{"formula": "Fe3CoB2", "sg": "Fmm2", "case": "(110) face, 3.6 Å thick", "xc": "MACE-MPA-0 (machine-learned potential)", "surface energy γ [J m-2]": 2.68}
{"formula": "WMo6", "sg": "C2/m", "case": "(110) face, 12.9 Å thick", "xc": "PET-OMAD-S (machine-learned potential)", "surface energy γ [J m-2]": 3.23}